Calculated properties

- AlBNP(11-20) slab [P3m1], 7.9 Å thick: DFT-PBE surface energy per unit area 1.2 J/m^2
- B2 ruthenium monoaluminide(110) slab, 6.3 Å thick: PET-MAD-S 1.6 (machine-learned potential) surface energy per unit area 2.4 J/m^2
- NiPtGeSi(110) slab [P4mm], 7.0 Å thick: DFT-PBEsol workfunction 4.9 eV
- ordered WS1.5Se0.5 [Pm], sheet, 1 ML: PBE+D3(BJ) electron affinity (EA) 3.7 eV